platinum silicide Pt2Si [P31m, trigonal], tantalum atom occupying a platinum lattice site (4-fold site), 1 out of 18; DFT-PBEsol; substitutional energy: 1.7 eV
tantalum niobium vanadium carbide Ta3NbV2C6 [P3m1, trigonal], neutral carbon vacancy (site 1 of 6), supercell size: 48 atoms; MS-PBEl; electronic DOS in a window of about ±0.4 eV centered on the Fermi energy: 0.397 states/eV per atom